First-principles data

formula & symmetry & system & theory & remark & result \\
\hline
Ti2Ge5C7 & No. 160 & -2.4% (0001) biaxial strain & GFN1-xTB (tight binding) & - & strain energy 15.77 meV atom⁻¹; half-trace of the in-plane stress tensor (compression negative) -8.966 GPa \\
Cs2Li2Cd2Se3S & C2 & - & LDA & doubtful: it includes the strain energy of another functional's geometry & E_f -1.2 eV atom⁻¹ \\
Cs2TeCl4Br2 & I4/mmm & - & GGA-PBEsol & - & hole eff. mass (directional harmonic avg.) 1.460 mₑ; modulus of rigidity (Hill average) 6.16 GPa; Young's modulus (Voigt–Reuss–Hill average) 15.56 GPa; stiffness matrix element C11 19.77 GPa; stiffness matrix element C12 5.43 GPa; stiffness matrix element C13 7.85 GPa \\
rock-salt ZrN & Fm-3m & +3% uniaxial strain along [111] & GGA-PBEsol & - & in-plane ρλ product 6.893 10⁻¹⁶ Ω m²; c-axis resistivity scaling figure of merit (ρ0λ) 6.983 10⁻¹⁶ Ω m²; strain energy 10.68 meV atom⁻¹; uniaxial normal stress (compression negative) 9.848 GPa \\
MgSc2GeO6 & R3 & - & r²SCAN & without LO-TO splitting & highest Γ-point phonon frequency 671 cm^-1 \\
W3Se2Te4 & No. 187 & - & r2SCAN+rVV10 & without LO-TO splitting & highest Γ-point phonon frequency 292 cm^-1 \\
BaSrMg4Au2Ag2 & Amm2 & - & r²SCAN & - & E_f -0.4 eV atom⁻¹ \\
ZnTi & No. 51 & same cell size and shape as TiAl & HSE & - & computed band gap 0.0 eV \\
Ga5AlP2As4 & R3 & - & HSE & - & lowest q = 0 optical phonon frequency ν_opt (minus sign if imaginary) 68.82 cm^-1 \\
Na3F2Cl & No. 164 & - & GGA-PBEsol & - & stiffness matrix element C33 61.66 GPa; stiffness matrix element C44 26.77 GPa; ν_VRH 0.248; isotropic aggregate VP 5.170 km/s; polycrystalline transverse sound velocity 2.992 km/s; θD from the mean sound velocity 397.9 K \\
InBaAs & No. 156 & - & GGA-PBEsol & doubtful & total (electronic + ionic) dielectric constant 23 \\
NiCu2SiO4 & No. 10 & - & PBE0 & without LO-TO splitting & highest Γ-point phonon frequency 806 cm^-1 \\